First-principles data

| Compound | Space group | System | Method | Remark | Formation enthalpy [eV atom⁻¹] | experiment |
|---|---|---|---|---|---|---|
| As4PdPt | P2_1/c, #14 | - | r²SCAN | - | -0.5 | - |
| BiTe3Y | R3m, #160 | 2D sheet, layer count 1 | PBE+D3(BJ) | - | -0.7 | - |
| ilmenite-type ZnTiO3 | R-3 | - | PBEsol | - | -2.5 | formation enthalpy = -309.1 kcal/mol (298 K) |
| Al2Cu3Pt5 | C2/m, #12 | - | LDA | doubtful: it includes the strain energy of another functional's geometry | -0.4 | - |